First-principles data

LDA run on niobium(IV) selenide (space group P6₃/mmc) (remark: doubtful: it includes the strain energy of another functional's geometry) finished: formation enthalpy = -0.9 eV per atom
PBE+D3(BJ) run on PdPtCl₄ (space group Pc), 2D sheet, thickness 1 layer (remark: doubtful) finished: ionization potential = 6.3 eV